LiZrNO [P-6m2]
functional: DFT-PBEsol
m_e*: 0.52 mₑ

YAgSeS [P3m1, #156], 1 + 1 superlattice
functional: TASK
m_e*: 0.90 mₑ

CaPdP2O6 [R3, #146]
functional: DFT (r2SCAN)
m_e*: 0.68 mₑ

Ga3Al3P4Sb2 [Pmm2, #25]
functional: DFT-PBEsol
remark: doubtful
m_e*: 0.31 mₑ

Cu2TiS3 [C2/m, #12]
functional: DFT (r2SCAN)
remark: doubtful
m_e*: 2.02 mₑ

CaTeF6 [Fm-3m, #225]
functional: WC
m_e*: 1.16 mₑ

Cs2RbAgF4 [Immm]
functional: DFT (r2SCAN)
m_e*: 0.66 mₑ

BeZn2S3 [R3m]
functional: mBJ
remark: doubtful
m_e*: 0.30 mₑ

Sr2ThCu2S5 [C2/m, #12]
functional: rev-vdW-DF2
m_e*: 0.53 mₑ

K2CdGeO4 [I-4, #82]
functional: r2SCAN+D3(BJ)
m_e*: 0.41 mₑ

KMgVO4 [Cmcm]
functional: DFT-PBEsol
m_e*: 4.72 mₑ

KAlC2O6 [R-3, #148]
functional: vdW-DF2
m_e*: 1.21 mₑ